DFT results

monoclinic CdCu₂O₃ in Cm; GGA-PBE; formation energy: -0.6 eV per atom
tetragonal NaSnClBr₂ in P4/mmm; GGA-PBE; volume: 38 Å³ per atom